DFT results

SrAl4Te7 (space group Pmn21) was studied in r2SCAN+rVV10, where its modulus of rigidity equals 8.8 GPa, its Young's modulus E equals 22.7 GPa, its lateral contraction ratio ν equals 0.29, its density equals 4.43 g/cm3, its K equals 18.0 GPa and its A^U equals 2.0.

Within r2SCAN+U, NaPb2MnF11 (space group C2/m) is found to have a heat of formation of -2.44 eV atom⁻¹.

Within hybrid DFT (HSE06), KNaPuCl6 (space group P-31c) is found to have a calculated minimum direct band gap of 2.91 eV.

Within hybrid DFT (HSE06), Rb3As2 (space group C2/c) is found to have a calculated E_g of 0.16 eV.

CsRbZnBr4 (space group P21/m) was studied in hybrid DFT (HSE06), where its calculated E_g equals 5.00 eV.

Within r2SCAN+rVV10, RbHg2VBr8 (space group P-1) is found to have a magnitude of m_s(V) with SOC of 1.79 μ_B.

Within DFT (r2SCAN), LaIrGa4 (space group Cmcm) is found to have a cell volume per atom of 19.2 Å³ per atom.

Hg4SiSe6 (space group Cc) was studied in r2SCAN+rVV10, where its effective hole mass 11° away from the [10−1] direction equals 0.55 m0, its hole effective mass along b equals 1.3 m0 and its effective hole mass 11° away from the [101] direction equals 1.4 m0.